First-principles data

| Crystal | Symmetry | Case | Method | Remark | Result |
|---|---|---|---|---|---|
| Cu₂CoZr₂F₁₄ | C2/m | - | PBE+U | - | magnetic moment per atom 0.16 μB per atom |
| ordered Ba₀.₅Ca₀.₅Hf₀.₅Ti₀.₅O₃ | I4̄ | -4.5% biaxial strain in the (001) plane, other dimensions held | PW91 | doubtful: it includes the strain energy of another functional's geometry | strain energy per atom 147.8 meV/atom |